First-principles data

| crystal | symmetry | system | method | surface energy per unit area [J/m2] |
|---|---|---|---|---|
| iridium monoboride (IrB) | Cmcm | (100)-oriented surface, 6.0 Å thick film | r2SCAN | 2.60 |